First-principles data

## monoclinic C6N6O3 [P21]
HSE06+D3 results
calculated bandgap energy: 3.9 eV

## monoclinic CuAg2Se [C2/m]
hybrid DFT (HSE06) results
calculated bandgap energy: 0.0 eV

## tetragonal Mg4CoSTe4 [I-4]
hybrid DFT (HSE06) results
calculated bandgap energy: 2.5 eV

## tetragonal Pb3Ti2O5F4 [I4/mmm], P = 8 GPa
hybrid DFT (HSE06) results
calculated bandgap energy: 3.1 eV